Calculated properties

Formula & Space group & Functional & Mean density of states in a window of roughly ±0.2 eV centred on E_F [states/eV per atom] \\
\hline
TaPt2Pd & Pmmn & r2SCAN+SOC & 0.409 \\